{"compound": "Ba2SrMgSe2S2", "space_group": "No. 6", "system": "3 + 3 superlattice", "method": "PBEsol", "hole effective mass m_h* harmonically averaged over directions [m_e]": 0.526}
{"compound": "PbSnSSe", "space_group": "No. 8", "method": "rev-vdW-DF2", "hole effective mass m_h* harmonically averaged over directions [m_e]": 0.223}
{"compound": "Mg2PN3", "space_group": "No. 36", "method": "r2SCAN", "hole effective mass m_h* harmonically averaged over directions [m_e]": 1.160}
{"compound": "Sc2VPO8", "space_group": "No. 119", "system": "1 + 1 superlattice", "method": "PBEsol", "hole effective mass m_h* harmonically averaged over directions [m_e]": 5.168}
{"compound": "Re2AlGaSi2", "space_group": "No. 99", "system": "1 + 1 superlattice", "method": "LDA", "remark": "doubtful: the gap is so narrow that the bands may be inverted", "hole effective mass m_h* harmonically averaged over directions [m_e]": 0.242}
{"compound": "InBiTeSe", "space_group": "R3m", "system": "1 + 1 superlattice", "method": "HSE06", "hole effective mass m_h* harmonically averaged over directions [m_e]": 0.080}
{"compound": "Ca2Sn4Se3S3", "space_group": "No. 10", "system": "1 + 1 superlattice", "method": "LDA", "remark": "doubtful: the gap is so narrow that the bands may be inverted", "hole effective mass m_h* harmonically averaged over directions [m_e]": 0.127}
{"compound": "Cu2C2N2SeS", "space_group": "No. 7", "system": "2 + 2 superlattice", "method": "PBEsol", "hole effective mass m_h* harmonically averaged over directions [m_e]": 0.557, "G_H [GPa]": 16.40, "polycrystalline Young's modulus (Hill) [GPa]": 44.51, "ν (Hill average)": 0.357, "polycrystalline longitudinal elastic wave velocity v_l [km/s]": 4.667, "v_t (polycrystal) [km/s]": 2.203}
{"compound": "In3GaSe2S2", "space_group": "No. 6", "method": "r2SCAN", "hole effective mass m_h* harmonically averaged over directions [m_e]": 0.408}
{"compound": "yttrium indium oxide", "space_group": "No. 194", "method": "mBJ", "hole effective mass m_h* harmonically averaged over directions [m_e]": 2.132}
{"compound": "KNaCu2Se2", "space_group": "P-3m1", "method": "r2SCAN", "hole effective mass m_h* harmonically averaged over directions [m_e]": 0.199, "G_H [GPa]": 24.68, "polycrystalline Young's modulus (Hill) [GPa]": 61.76, "C11 [GPa]": 116.7, "C12 [GPa]": 45.04, "C13 [GPa]": 16.48}
{"compound": "zircon gadolinium vanadate", "method": "HSE06", "remark": "doubtful", "hole effective mass m_h* harmonically averaged over directions [m_e]": 4.372}